DFT results

We ran rev-vdW-DF2 on an ordered monolayer of the alkyne C20H38 (R-C≡CH → RCC* + ½ H2, R = octadecyl) on clean (110) facet of RuAl (5.32 molecules per nm², 2 per cell) (remark: this kind of calculation missed its lab check; r2SCAN+rVV10's magnetism here may be an artefact; such changes were mostly too negative) and found that its change in work function on coating is -1.23 eV.
When an ordered monolayer of the alkyne C6H10 (R-C≡CH → RCC* + ½ H2, R = butyl) on clean Al(111) (4.84 molecules per nm², 1 per cell) is calculated with r2SCAN+rVV10 on rev-vdW-DF2 geometries (remark: this kind of calculation missed its lab check; such changes were mostly too negative; a thicker slab binds a little more weakly), the change in work function on coating is -1.52 eV.
When an ordered monolayer of the carboxylic acid C12H24O3 (R-COOH → RCOO* + ½ H2, R = 11-hydroxyundecyl) on bare TiN(100) (3.74 molecules per nm², 1 per cell) is calculated with BEEF-vdW on rev-vdW-DF2 geometries (remark: this kind of calculation missed its lab check; such changes were mostly too negative), the change in work function on coating is 0.75 eV.
When an ordered monolayer of the phosphonic acid C4H11O3P (R-PO(OH)2 → RPO3H* + H*, R = butyl, H* on a surface anion) on bare tetragonal SrTiO3(001), SrO-ended (2.2 molecules per nm², 2 per cell) is calculated with optB88-vdW on rev-vdW-DF2 geometries (remark: this kind of calculation missed its lab check; such changes were mostly too negative; protons moved, so the layer isn't quite the equation's product; includes a rearrangement of the surface), the change in work function on coating (the step in the vacuum level, with no band bending) is 1.90 eV.